r2SCAN molecular dynamics run on Si(111), with one CH3 on each top Si atom, one impact of a neutral 25 eV Ar atom, incident along the normal, aimed at a point 0.1 Å from the highest Si atom, on a line that passes 0.96 Å from H 2.3 Å above the top and 0.99 Å from H 2.3 Å above the top, slab at 0 K, depths below the host's highest atom, negative above it (remark: one trajectory, not a mean) finished: kinetic energy of the slab (at 1.2 fs) = 0.00 eV, kinetic energy of the slab (at 7.1 fs) = 0.00 eV, kinetic energy of the slab (at 13.1 fs) = 0.18 eV, kinetic energy of the slab (at 19.8 fs) = 3.49 eV, kinetic energy of the slab (at 31.5 fs) = 11.38 eV, kinetic energy of the slab (at 72.1 fs) = 13.71 eV
r2SCAN molecular dynamics run on fluorinated m-HfO2(-111) slab with F coverage of 18.3 nm⁻², one impact of a neutral 50 eV Ar atom, incident along the normal, aimed at a point 0.1 Å from the middle of the widest gap between the top atoms, on a line that passes 1.73 Å from F 1.0 Å above the top and 1.85 Å from F 0.3 Å above the top, slab at 0 K, depths below the host's highest atom, negative above it (remark: the total energy wasn't well conserved; one trajectory, not a mean) finished: kinetic energy of the slab (at 530.7 fs) = 7.26 eV
r2SCAN molecular dynamics run on amorphous SiO2 covered with Si-CH3 at 4.1 per 100 Å², one impact of a neutral 25 eV H atom, incident along the normal, on a line that passes 0.98 Å from H 1.2 Å above the top and 1.54 Å from H 1.4 Å above the top, slab at 0 K, depths below the host's highest atom, negative above it (remark: one trajectory, not a mean; a learned potential made the glass) finished: kinetic energy of the slab (at 24.1 fs) = 0.46 eV, kinetic energy of the slab (at 64.6 fs) = 0.25 eV
r2SCAN molecular dynamics run on bare W(100), one impact of a neutral 25 eV He atom, incident along the normal, on a line that passes 1.63 Å from W at the top and 1.06 Å from W 1.5 Å below the top, slab at 0 K, depths below the host's highest atom, negative above it (remark: one trajectory, not a mean) finished: kinetic energy of the slab (at 12.2 fs) = 0.05 eV, kinetic energy of the slab (at 14.7 fs) = 0.34 eV, kinetic energy of the slab (at 26.1 fs) = 1.35 eV, kinetic energy of the slab (at 56.6 fs) = 4.12 eV, kinetic energy of the slab (at 114 fs) = 4.64 eV, kinetic energy of the slab (at 215 fs) = 6.16 eV